First-principles data

DFT (r2SCAN) run on ZrSc2Si2 (space group P4/mbm) finished: small-sphere absorption in water over the 400–700 nm range = 16 μm²/μm³, small-sphere absorption in water over the 700–1350 nm range = 8.2 μm²/μm³